DFT results

At the r2SCAN+rVV10 level, KAlTe2 [I4/mcm] shows a mean refractive index change per unit pressure of 46.09 10⁻³ per GPa, a maximum stress-optic coefficient of 32.11 per TPa, a largest longitudinal-mode acousto-optic figure of merit of 69.6 10⁻¹⁵ s³/kg and a maximum Brillouin figure of merit n⁷p²/(ρv) of 1365.8 10⁻⁹ m² s/kg. According to r2SCAN+rVV10, monoclinic Li2Ti8O17 [C2/m] has a mean refractive index change per unit pressure of 2.11 10⁻³ per GPa, a largest longitudinal-mode acousto-optic figure of merit of 2.84 10⁻¹⁵ s³/kg and a maximum Brillouin figure of merit n⁷p²/(ρv) of 263.1 10⁻⁹ m² s/kg.